* Ni5Sb in C2/m, double counting: fixed, kelvin: 600: PBEsol+DMFT at 600 K with a fixed double counting, paramagnetic band gap of the paramagnetic state from DMFT 0.0 eV, DMFT mass enhancement 1.7, Sommerfeld constant per formula unit calculated within DMFT 21.5 mJ/(mol K²), maximum persistent local magnetic moment along one axis in the paramagnetic state (DMFT) 0.2 μB, largest equal-time local moment along one axis in DMFT 1.01 μB
* NaNbO2 in P63/mmc: r2SCAN crystal density 5.58 g/cm^3, energy above the lowest-energy combination of other phases 33 meV per atom, energy of cohesion 5.73 eV/atom
* Be2MnO3 in Cc, #9: r2SCAN+U atomic volume 9 Å³/atom
* full-Heusler Sr2AuBi: r2SCAN+rVV10 shear modulus 23 GPa, modulus of elasticity in tension 59 GPa
* Mn5Ga3 in P4/mmm, #123: r2SCAN formation energy per atom -0.2 eV/atom
* NbCo in Pm-3m, #221: r2SCAN crystal density 8.62 g/cm^3, energy above the lowest-energy combination of other phases -44 meV per atom, energy of cohesion 5.71 eV/atom, DOS at EF 0.37 per eV per atom
* Gd5Mo2O12 in C2/m: r2SCAN formation energy per atom -3.3 eV/atom
* LaTeBr in P4/nmm, #129: HSE06 calculated direct band gap 1.14 eV